Simulation summary

W_C in orthorhombic silicon carbodiimide nitride (Aea2) was studied in DFT-HSE06, where its distance from the W atom to its nearest neighbour, N (charge -4) equals 1.79 Å and its displacement of the W atom from the lattice site (charge -4) equals 1.56 Å.